DFT results

With r2SCAN+rVV10 with HSE06 band edges, we obtain for $\mathrm{Sb_{Ge}}$ in GeK$_{4}$Se$_{4}$ (space group P-43n, cubic) (Wyckoff 6c, x = 0.25, y = 0.5, z = 0) an ε(1+/0) − E$_{v}$ of 1.58 eV, an E$_{c}$ − ε(1+/0) of 1.66 eV, an ε(0/1-) − E$_{v}$ of 2.33 eV and an E$_{c}$ − ε(0/1-) of 0.90 eV. Calculations on O migration by the vacancy mechanism in Ti3SnO8 (space group P2) (charge: -2, path: the easiest) with HSE06 on a learned potential's paths yield a diffusion barrier of 1.45 eV.